Calculated properties

Task: estimate the PET-OMAD-S (machine-learned potential) result for Ga2Al4AsSb5 in P3m1.
Answer: volume per atom 27.8 Å^3/atom

Task: estimate the PBEsol+SOC result for scandium aluminum bromide (ScAlBr6) in Fm-3m, #225 (lattice parameters set to ScGaBr6 values).
Answer: hole effective mass (harmonic mean over directions) 1.024 m_0

Q: What does PBEsol give for rubidium manganese bismuth chloride (RbMnBiCl6) in P312, #149?
A: The longitudinal sound velocity v_l (polycrystalline) is 2.622 km/s, the shear sound speed (polycrystalline) is 1.319 km/s and the Debye characteristic temperature from elastic data is 139.1 K.

Q: What does PBEsol give for the W-Cu compound WCu5 in Amm2, #38 (-4.5% (100) biaxial strain, out-of-plane dimension fixed)?
A: The density of states within about 0.2 eV of the Fermi energy is 0.501 states/eV per atom, the strain-induced change in total energy is 83.87 meV atom⁻¹ and the avg. in-plane stress (+ = tension) is -27.41 GPa.

Task: estimate the rVV10 result for copper zirconium telluride (Cu2ZrTe3) in P21/m, #11.
Answer: density of states within about 0.4 eV of the Fermi energy 0.183 states/eV per atom, VRH shear modulus G 13.00 GPa, polycrystalline Young's modulus (Hill) 33.84 GPa and Poisson's ratio (Voigt–Reuss–Hill average) 0.302

Q: What does rev-vdW-DF2 give for ZrTaNbWS8 in Cm?
A: The density of states within about 0.4 eV of the Fermi energy is 0.525 states/eV per atom.

Task: estimate the r2SCAN result for calcium lead copper oxide (CaPbCu4O6) in Pmm2, #25.
Answer: density of states within about 0.4 eV of the Fermi energy 0.302 states/eV per atom

Task: estimate the N12 result for sodium lanthanum zirconium oxide (NaLaZr2O6) in C2/c, #15 (remark: doubtful).
Answer: hole effective mass (harmonic mean over directions) 6.484 m_0

Q: What does r2SCAN give for thallium manganese bromide (TlMnBr3) in Pm-3m, #221?
A: The hole effective mass (harmonic mean over directions) is 0.847 m_0 and the maximum spin magnetic moment on a single atom is 4.436 μ_B.

Task: estimate the r2SCAN result for HT-TiPtGe in Pnma.
Answer: Debye characteristic temperature from elastic data 357.1 K

Task: estimate the PBEsol result for vanadium tungsten germanide (VW4Ge3) in I4/mcm, #140 (+0.75% biaxial strain parallel to (001)).
Answer: volume per atom 14.7 Å^3/atom

Q: What does PBEsol give for Al3Cu7 in Cm (on the lattice of Ni3Cu7)?
A: The mean nearest-neighbor separation is 2.437 Å and the mean distance between the aluminum site and the 12 closest atoms is 2.529 Å.